Formula; Case; Functional; Minimum W–W bond length [angstrom]; Longest W–W bond [angstrom]; W(surface)-C(adsorbate) bond distance [angstrom]
pristine tungsten (110) substrate; "surface W atom (bonded to 10 W, and to C of the adsorbate; level with the adsorbate-free surface's top heavy atom) beside intact adsorbed CF3COOH, coverage = 0.88/nm2"; r²SCAN+rVV10; 2.69; 3.33; 2.20